{"compound": "Ti3In3Al2", "system": "(10-10) film, about 13 Å thick (on the ordered crystal's own axes)", "method": "DFT-PBEsol", "work function [eV]": 3.94}
{"compound": "Bi2OS2", "space_group": "P4/nmm", "system": "P_S (1-fold site), 5% P substitution", "method": "r2SCAN+D3(BJ)", "net spin moment of the cell [μB]": 1, "largest spin moment on one atom [μB]": 0.491}
{"compound": "ordered CdS0.6Te0.4", "space_group": "R3m", "system": "I_S (site 2 of 3), on 1 of 12 sublattice sites", "method": "SevenNet-0 (machine-learned potential)", "substitution energy [eV]": 0.12}
{"compound": "ordered In0.8Ga0.2P0.2As0.8", "space_group": "Cm", "system": "(010) surface plane, slab thickness = 8.4 Å", "method": "DFT-r2SCAN", "electron affinity [eV]": 3.89}
{"compound": "Sc3Sb2S", "space_group": "P-3m1", "system": "(11-20) surface plane, slab thickness = 7.8 Å", "method": "SCAN+rVV10", "work function [eV]": 3.98}
{"compound": "ordered ZrCuGe0.5Si0.5P", "space_group": "P-4m2", "system": "P_Ge^{×}, 32-atom supercell, elemental reference states", "method": "DFT (LDA)", "remark": "doubtful: it includes the strain energy of another functional's geometry", "formation energy [eV]": -0.36}
{"compound": "ordered Cd0.75Hg0.25Se0.25Te0.75", "space_group": "P3m1", "system": "P_Te (next to 4 Cd), on 1 of 12 sublattice sites", "method": "DFT-HSE06", "remark": "doubtful: it includes the strain energy of another functional's geometry", "substitution energy [eV]": 1.96}
{"compound": "Ga6As5Sb", "space_group": "Pm", "system": "In_Ga (site 2 of 6), on 1 of 24 sublattice sites", "method": "DD-PBE0", "computed widest gap near the Fermi level [eV]": 0.375, "computed gap between filled and empty levels [eV]": 0.375}
{"compound": "RuRh4Al5", "space_group": "P4/mmm", "system": "(110) surface plane, slab thickness = 4.2 Å", "method": "DFT-PBEsol", "surface energy [J/m2]": 2.40}
{"compound": "LaMnSi", "space_group": "P4/nmm", "system": "(100) surface, 10.0 Å film", "method": "DFT-PBEsol", "surface energy [J/m2]": 1.39}
{"compound": "Sn5Ge2Si5", "space_group": "P3m1", "system": "P_Si (site 5 of 5), on 1 of 15 sublattice sites", "method": "DFT-r2SCAN", "substitution energy [eV]": 0.45}
{"compound": "LaRhNiSnSb", "space_group": "P4/nmm", "method": "DFT-PBEsol", "bulk modulus [GPa]": 119}
{"compound": "NbMo3As6", "space_group": "Cm", "method": "DFT-PBEsol", "density of states within about 0.4 eV of the Fermi level [states/eV per atom]": 0.434}
{"compound": "Ti5Cu3", "space_group": "P4/mmm", "system": "V_Ti^{×} (site 3 of 3), supercell size: 32 atoms", "method": "DFT-r2SCAN", "mean outward shift of the defect site's first shell of neighbours [Å]": -0.086, "largest shift of a host atom [Å]": 0.231}
{"compound": "SrAuZn3", "space_group": "I4mm", "system": "(100) surface plane, slab thickness = 8.5 Å", "method": "HISS", "work function [eV]": 3.36}
{"compound": "TiSn3S2Se6", "space_group": "P3m1", "system": "Zr_Ti, on 1 of 4 sublattice sites", "method": "r2SCANh", "computed widest gap near the Fermi level [eV]": 0.829, "computed gap between filled and empty levels [eV]": 0.829}
{"compound": "Sc2W2C3", "space_group": "C2/m", "system": "(001) surface plane, slab thickness = 15.5 Å", "method": "DFT (LDA)", "remark": "doubtful: it includes the strain energy of another functional's geometry", "surface energy [J/m2]": 2.53}
{"compound": "CsNaHgTe2", "space_group": "I-4m2", "system": "(100) surface plane, slab thickness = 11.9 Å", "method": "DFT-HSE06", "surface energy [J/m2]": 0.22}
{"compound": "NbV2Ga2", "space_group": "C2/m", "system": "Va_Nb^{×}, supercell size: 30 atoms", "method": "rev-vdW-DF2", "density of states within about 0.4 eV of the Fermi level [states/eV per atom]": 0.811}
{"compound": "TiGaAl", "space_group": "I41/amd", "method": "PET-OMat-S (machine-learned potential)", "shear modulus (Hill average) [GPa]": 69.40, "Young's modulus (Hill average) [GPa]": 169.9, "elastic constant C11 [GPa]": 179.2, "elastic constant C12 [GPa]": 62.57, "elastic constant C13 [GPa]": 62.15, "elastic constant C33 [GPa]": 190.9}
{"compound": "K2HgGeSe4", "space_group": "I-42m", "method": "PET-OMat-S+D3(BJ) (machine-learned potential)", "bulk modulus [GPa]": 24}
{"compound": "Sn3Sb2As", "space_group": "I4/mmm", "system": "(100) surface plane, slab thickness = 8.5 Å", "method": "r2SCAN+SOC", "work function [eV]": 4.87}
{"compound": "Hf5In3", "space_group": "Cmmm", "system": "V_In^{×} (next to 10 Hf and 2 In), 32-atom supercell, Hf-rich conditions", "method": "SevenNet-0 (machine-learned potential)", "formation energy [eV]": 1.89}
{"compound": "Cs4TlCl5", "space_group": "I4", "method": "MACE-MPA-0 (machine-learned potential)", "elastic constant C44 [GPa]": 3.79, "Poisson's ratio (Hill average)": 0.301, "longitudinal speed of sound in a polycrystal [km/s]": 2.333, "transverse speed of sound in a polycrystal [km/s]": 1.244, "elastic Debye temperature [K]": 118.7}
{"compound": "MgZn2S2Se", "space_group": "P3m1", "system": "Cl_S (site 4 of 4), on 1 of 16 sublattice sites", "method": "PBEsol+D3(BJ)", "computed widest gap near the Fermi level [eV]": 1.599, "computed gap between filled and empty levels [eV]": 0.000}
{"compound": "Sr2Pd4ZnSi3", "space_group": "P-4m2", "method": "HSE03", "density of states within about 0.4 eV of the Fermi level [states/eV per atom]": 0.436}
{"compound": "TiPd2Sn", "space_group": "I4/mmm", "method": "DFT-PBEsol", "formation energy [eV/atom]": -0.65}
{"compound": "Bi3TeS2", "space_group": "P-3m1", "system": "C_S (6-fold site), on 1 of 12 sublattice sites", "method": "r2SCAN+D3(BJ)", "lattice constant a [Å]": 4.135, "lattice constant c [Å]": 23.39, "mean distance from the doped site to its 6 nearest neighbours [Å]": 2.750, "change in volume per atom [%]": -3.695}
{"compound": "BaBi3", "space_group": "C2/m", "method": "DFT-PBEsol", "formation energy [eV/atom]": -0.50}
{"compound": "RuB", "system": "slab model of the (11-20) surface, with a thickness of about 7 Å", "method": "DFT-r2SCAN", "density of states within about 0.2 eV of the Fermi level [states/eV per atom]": 0.478}
{"compound": "SrScAgSSe2", "space_group": "Cmcm", "system": "V_Se^{×}, 36-atom supercell, elemental reference states", "method": "DFT-PBEsol", "formation energy [eV]": 2.58}
{"compound": "Ti6C2O", "space_group": "P42/mnm", "system": "(001) surface plane, slab thickness = 18.3 Å", "method": "HSEsol", "remark": "doubtful: it includes the strain energy of another functional's geometry", "surface energy [J/m2]": 3.55}